First-principles data

| compound | space group | case | theory | result |
|---|---|---|---|---|
| Ag<sub>3</sub>VS<sub>3</sub>Se | #160 | Pb<sub>Ag</sub> center, 1-in-12 replacement | r2SCAN+rVV10 | theoretical HOMO-LUMO energy gap ΔE<sub>HL</sub> 0.231 eV |
| Pb4Cd2S3Se3 | C2/m | (010) surface, 6.2 Å film | HISS+SOC | electron affinity 4.74 eV |